DFT results

Calculations on hole transport in BeGeAsP (space group I2_12_12_1, orthorhombic) with HSE06 + SOC yield a Seebeck coefficient at 900 K and a carrier concentration of 1e+18 cm⁻³ of 629 uV/K, a Seebeck coefficient at 900 K and a carrier concentration of 1e+19 cm⁻³ of 433 uV/K, a Seebeck coefficient at 900 K and a carrier concentration of 1e+20 cm⁻³ of 247 uV/K and a Seebeck coefficient at 900 K and a carrier concentration of 1e+21 cm⁻³ of 101 uV/K.